First-principles data

Ba3Zn4Al4 (space group I-43m) by DFT (r2SCAN) => elastic constant (C11) 97.4 GPa, elastic constant (C12) 15.2 GPa, elastic constant (C44) 21.1 GPa
NaMnZr₂F₁₁ (space group C2/m) by r2SCAN+U => elastic constant (C44) 23.8 GPa, elastic constant (C55) 50.9 GPa, elastic constant (C66) 9.4 GPa, elastic constant (C15) 25.0 GPa, elastic constant (C25) -14.9 GPa, elastic constant (C35) -45.6 GPa
MgCr₃(SO₄)₃(SeO₄)₃ (space group P1) by r2SCAN+U => elastic constant (C44) 39.3 GPa, elastic constant (C55) 45.4 GPa, elastic constant (C66) 39.7 GPa, elastic constant (C14) 1.6 GPa, elastic constant (C15) -2.9 GPa, elastic constant (C16) -0.1 GPa
Ni2In2Ga (space group Immm) by DFT (r2SCAN) => elastic constant (C11) 197 GPa, elastic constant (C12) 95.9 GPa, elastic constant (C13) 76.4 GPa, elastic constant (C22) 206 GPa, elastic constant (C23) 64.9 GPa, elastic constant (C33) 170 GPa